Simulation summary

We ran the RPA on formation and cohesion (on r2SCAN's orbitals) on SrLaC4 [I41/amd] and found that its energy of formation from the elements within the RPA is -0.23 eV/atom.
We ran the RPA on formation and cohesion (on r2SCAN's orbitals) on MgAg7 [Fm-3m] and found that its energy of formation from the elements within the RPA is -0.05 eV/atom and its RPA cohesive energy is 2.62 eV/atom.
We ran the RPA on formation and cohesion (on r2SCAN's orbitals) on Li2SiSb [P4/mmm] and found that its energy of formation from the elements within the RPA is -0.23 eV/atom and its RPA cohesive energy is 2.74 eV/atom.
We ran the RPA on formation and cohesion (on r2SCAN's orbitals) on Sr3LaGe4O12 [Im-3m] and found that its energy of formation from the elements within the RPA is -2.50 eV/atom.
We ran the RPA on formation and cohesion (on r2SCAN's orbitals) on Li2PdAg2 [R-3m] and found that its energy of formation from the elements within the RPA is -0.21 eV/atom and its RPA cohesive energy is 2.60 eV/atom.
In experiments on ScS (NaCl type, Fm-3m), the formation enthalpy is -2.14 eV/atom (298 K). We ran the RPA on formation and cohesion (on r2SCAN's orbitals) on scandium monosulfide [P63/mmc] and found that its energy of formation from the elements within the RPA is -1.99 eV/atom and its RPA cohesive energy is 5.32 eV/atom.